First-principles data

formula  symmetry  system  method  result
tin chromium oxide SnCrO5  Pm  -  PET-OMAD-S (machine-learned potential)  volume 12.3 Å³/atom
ordered W0.5Mo0.5SeTe  P3m1  uniaxial strain ε = -1.5% along [11-20]  GW (G0W0 from PBE)  calculated smallest direct gap 1.582 eV